Calculated properties

formula & space group & system & theory & remark & effective activation energy at 300 °C of diffusion by the Mo antisite-vacancy pair, formation plus migration (along c) [eV] & effective activation energy at 300 °C of diffusion by the Mo interstitial, formation plus migration (along c) [eV] \\
\hline
Al8 Mo3 & C2/m & 0.2 at.% Al-rich, unit cell with β = 101° & r²SCAN + dilute-defect thermodynamics & this method missed its lab check on diffusion in compounds; a lower path may exist & 8.01 & 8.18 \\